Calculated properties

r²SCAN gives gold indium antimonide (Au9InSb2) in P-3m1 a formation energy per atom of 0.04 eV per atom.